Computed values

DFT-HSE06 gives Pb2CdS3 in I4/mmm (+0.5% biaxial strain in the (110) plane) a cell parameter a of 4.176 Å, a c of 17.36 Å, a volumetric mass density of 6.835 g/cc, a mean nearest-neighbor separation of 2.668 Å, a shortest S–neighbor distance in the first coordination shell of 2.587 Å and a largest S–ligand distance in the first coordination shell of 3.347 Å.